Measurements on WSi2 (I4/mmm) find a work function of 4.7 eV (300 K). Calculations on the (0001) facet of hexagonal WSi2 [P6222] (8.8 Å film) with r2SCAN yield a work function of 4.2 eV.